Calculated properties

the reaction Ru(cymene)(tmm)* → Ru(cymene)* + tmm* on Ru(0001) precovered with 5.0 H per nm², 1.59 nm² cell, cymene: p-cymene, tmm: trimethylenemethane
functional: r²SCAN+rVV10//rev-vdW-DF2
remark: the same calculation in rev-vdW-DF2 missed its lab check on clean surfaces' barriers; the search may have missed a lower arrangement of the layer; the clean surface's value is doubtful; DFT didn't follow the whole path; it binds differently on the clean surface
coverage-induced shift of the transition-state energy from its clean-surface value, both relative to the gas phase: -0.15 eV

the reaction Si2Cl6* → 2 SiCl3* on Si-terminated tetragonal MoSi2(112) precovered with 19.4 Mo per nm², 1.24 nm² cell
functional: rev-vdW-DF2
remark: this method missed its lab check on clean surfaces' barriers; the clean surface's value is doubtful; only an estimate, as no saddle converged; a reactant or product has no intact minimum; it binds differently on the clean surface
coverage-induced shift of the transition-state energy from its clean-surface value, both relative to the gas phase: -1.23 eV